Simulation summary

## IrCl dissociation step (IrCl* → Ir* + Cl*) on IrSi(011) with Si termination in the b < a < c setting
rev-vdW-DF2 results
length of the breaking Ir-Cl bond in the transition state: 2.75 Å
ν$_{imag}$ of the transition state (magnitude, slab frozen): 63 cm⁻¹
Bader charge on the adsorbate in the transition state (net): -1.29 e
ZPVE correction to the forward barrier height: -0.01 eV

## decomposition of chemisorbed or physisorbed IrCl(CO) to surface-bound Ir(CO) and Cl on Al/Ir-terminated IrAl(110)
rev-vdW-DF2 results
length of the breaking Ir-Cl bond in the transition state: 2.92 Å
ν$_{imag}$ of the transition state (magnitude, slab frozen): 29 cm⁻¹
Bader charge on the adsorbate in the transition state (net): -1.42 e
ZPVE correction to the forward barrier height: -0.01 eV